Calculations on an O atom (bonded to 3 In; 3.46 Å from the defect) at interstitial H (charge +1; as a hydroxyl; nearest metals Zn at 2.2 Å, Zn at 2.4 Å, In at 2.5 Å, Ga at 2.7 Å and Ga at 2.8 Å) in amorphous InGaZnO4 with DFT-r2SCAN (remark: such values missed their lab check; a learned potential made the glass) yield a ¹⁷O C_Q of 5.58 MHz and an asymmetry parameter of the nuclear quadrupole interaction of 0.19.